Computed values

- Ni3Fe (110) surface in P4/mmm, no. 123, 5.2 Å film: HSE06 hybrid DFT (remark: doubtful: it includes the strain energy of another functional's geometry) surface energy γ 1.74 J/m2